First-principles data

r2SCAN predicts that the (100) face of NiPtF6 (space group #225) has an ionisation energy of 8.51 eV.
r2SCAN+U gives Cr2O5 (space group #59) a highest magnetic moment on any atom of 0.74 Bohr magnetons, a magnetic polarization J of 0.00 T and an energy gain of the FM state over the most stable alternative spin configuration of -75 meV per magnetic atom.